We ran r²SCAN+rVV10 on the (211) surface of Al2SiTe in I-42d and found that its surface energy is 0.9 J/m².
We ran GGA-PBEsol on a (10-12)-oriented GaN2Zr4 surface in No. 194 and found that its surface energy is 2.0 J/m².